First-principles data

Task: estimate the DFT-PBEsol result for AgCuIn in P-6m2 (at 9 GPa).
Answer: density of states within about 0.4 eV of the Fermi level 0.204 states/eV per atom

Q: What does DFT-PBEsol give for Mn₃PtPdNi₇ in Pmmm, #47?
A: The density of states within about 0.4 eV of the Fermi level is 1.102 states/eV per atom, the spin polarisation near the Fermi level is 5.08 % and the largest spin moment on one atom is 3.216 μB.

Q: What does DFT-PBEsol give for CsCr₅Te₈ in C2/m, #12 (at 0.5 GPa)?
A: The density of states within about 0.4 eV of the Fermi level is 0.344 states/eV per atom, the spin polarisation near the Fermi level is 54.77 % and the largest spin moment on one atom is 3.054 μB.

Q: What does DFT (r2SCAN) give for NbCo2 in P63/mmc (-0.5% uniaxial strain along [0001])?
A: The density of states within about 0.4 eV of the Fermi level is 1.317 states/eV per atom, the spin polarisation near the Fermi level is -11.88 % and the largest spin moment on one atom is 1.509 μB.

Q: What does DFT-PBEsol give for TaMnIr₂ in Pmmm, #47 (remark: not the ground state)?
A: The density of states within about 0.4 eV of the Fermi level is 0.818 states/eV per atom and the largest spin moment on one atom is 2.040 μB.

Q: What does DFT-PBEsol give for Th3P4-type La₃S₄?
A: The density of states within about 0.4 eV of the Fermi level is 0.658 states/eV per atom, the shear modulus (Hill average) is 40.05 GPa, the Young's modulus (Hill average) is 103.8 GPa, the elastic constant C11 is 142.4 GPa, the elastic constant C12 is 56.26 GPa and the elastic constant C44 is 38.17 GPa.

Q: What does DFT (LDA) give for Nb₈Co₄SnSb₃ in Cm, #8?
A: The density of states within about 0.4 eV of the Fermi level is 0.817 states/eV per atom.

Q: What does hybrid DFT (HSE06) give for Sc₃IrGaAl₂SnGe in Ima2, #46?
A: The density of states within about 0.4 eV of the Fermi level is 0.240 states/eV per atom.

Q: What does hybrid DFT (HSE06) give for Nb₄Mn₄Ni₄Tl₃Ga in P-43m, #215 (remark: not the ground state)?
A: The density of states within about 0.4 eV of the Fermi level is 0.569 states/eV per atom, the spin polarisation near the Fermi level is -59.19 % and the largest spin moment on one atom is 4.109 μB.

Q: What does BEEF-vdW give for Sc2NiSi4 in Ibam?
A: The density of states within about 0.4 eV of the Fermi level is 0.453 states/eV per atom.

Task: estimate the HISS result for Mn₃Fe₂Co₃ in Pmm2, #25.
Answer: density of states within about 0.4 eV of the Fermi level 0.238 states/eV per atom, spin polarisation near the Fermi level 12.86 % and largest spin moment on one atom 3.900 μB

Task: estimate the MGGAC result for Nb15Co in Cmmm (+1.6% uniaxial strain along [010]).
Answer: density of states within about 0.4 eV of the Fermi level 1.130 states/eV per atom

Task: estimate the DFT-PBEsol result for IrSbTe in P2₁/c, #14.
Answer: density of states within about 0.4 eV of the Fermi level 0.088 states/eV per atom

Q: What does MS-PBEl give for Pb₇SiC₄ in P3m1, #156 (at 4 GPa)?
A: The density of states within about 0.4 eV of the Fermi level is 0.307 states/eV per atom.

Task: estimate the r²SCAN+rVV10 result for ScB₂N₃ in P-6m2, #187.
Answer: density of states within about 0.4 eV of the Fermi level 0.395 states/eV per atom

Q: What does r²SCAN+SOC give for VSn₂PtSe₈ in P-3m1, #164?
A: The density of states within about 0.4 eV of the Fermi level is 0.296 states/eV per atom, the largest spin moment on one atom is 1.613 μB and the largest orbital moment on one atom, in size is 0.047 μB.

Task: estimate the DFT-PBEsol result for ScIn₂SiS₂ in C2/c, #15 (at 4 GPa).
Answer: density of states within about 0.4 eV of the Fermi level 0.310 states/eV per atom

Task: estimate the hybrid DFT (HSE06) result for In₄Al₂N₅As in P3m1, #156.
Answer: density of states within about 0.4 eV of the Fermi level 0.094 states/eV per atom

Task: estimate the DFT (r2SCAN) result for SrBeSi in Pnma, #62.
Answer: density of states within about 0.4 eV of the Fermi level 0.195 states/eV per atom

Q: What does hybrid DFT (HSE06) give for In₃TiSn₂O₆ in C2/m, #12 (C2/m order with 56% unlike pairs)?
A: The density of states within about 0.4 eV of the Fermi level is 0.097 states/eV per atom.

Q: What does DFT-PBEsol give for Ru₃PtPdNi₇ in Pmmm, #47?
A: The density of states within about 0.4 eV of the Fermi level is 1.763 states/eV per atom.

Task: estimate the r²SCAN+D3(BJ) result for TaTi₄S₇Se₃ in P3m1, #156.
Answer: density of states within about 0.4 eV of the Fermi level 0.320 states/eV per atom

Q: What does MS1 give for La₃Cu₄Sn₄ in I-43m, #217?
A: The density of states within about 0.4 eV of the Fermi level is 0.584 states/eV per atom.

Task: estimate the TASK result for ZrPtGe in Pnma (-0.5% biaxial strain in the (001) plane).
Answer: density of states within about 0.4 eV of the Fermi level 0.194 states/eV per atom